Simulation summary

With HSE, we obtain for the (11-20) face of barium rhenium fluoride (BaReF6) (R-3m, rhombohedral) (7.5 Å slab) an E_vac − E_VBM of 7.08 eV. With GGA-PBEsol, we obtain for Sr replacing Ba (Sr_{Ba}) in Ba2Pd3Ga4Sn intermetallic (C222, orthorhombic) (1 in every 6 substituted) a substitution energy of -0.13 eV. With rev-vdW-DF2, we obtain for Ge replacing As (Ge_{As}) in Ru2Sr2As2N (C2/m, monoclinic) (1 in every 8 substituted) an electronic density of states near the Fermi level (within about 0.4 eV) of 0.498 states/eV per atom. Calculations on the (10-11) face of RuIr4 intermetallic (R-3m, rhombohedral) (4.7 Å slab) with DFT-LDA yield a vacuum work function of 5.47 eV.